nitrogen vacancy in a stack of (001)-oriented monoclinic HfO₂ between two TaN(001) electrodes, interface 1, electrode-side interfacial plane, coordination 5 Ta, 7.5×10^13 cm^-2
functional: r²SCAN
remark: one site in one model
smallest Ta-Ta separation across the vacancy: 2.79 Å